Simulation summary

compound, symmetry, case, method, remark, result, measured
tetragonal perovskite barium titanate, -, in the unit cell of PbTiO3, GW (G₀W₀@PBE), -, calculated band gap 3.5 eV, "unstrained BaTiO3 (tetragonal, P4mm): band gap = 3.2 eV"
Mo2W2Se3Te5, P3m1, sheared by +2.25% between the [1-100] and [0001] axes, rev-vdW-DF2, doubtful, mean electron effective mass 0.57 m_e, -
ordered W0.5Mo0.5S2, P-6m2, -, PBE+D3(BJ), -, formation energy -1.0 eV/atom, -
AgTaO3, R-3c, -0.75% uniaxial strain along [0001], LDA, -, calculated smallest direct gap 1.766 eV, -
Al3BN4, Pm, -, GGA-PBEsol, -, mean electron effective mass 0.39 m_e, -
ReMoTe4, P-6m2, -, TPSS, -, net magnetic moment 0.1 μB/atom, -
BiPO4 (bismuth phosphate), Cmcm, "+2.25% (010) biaxial strain, out-of-plane dimension fixed", GGA-PBEsol, -, mean distance to the nearest neighbour 1.686 Å; shortest distance from Bi to its first shell of neighbours 2.362 Å; longest distance from Bi to its first shell of neighbours 2.721 Å, -
MoReS4, -, sheet, GGA-PBE, -, formation energy -0.6 eV/atom, -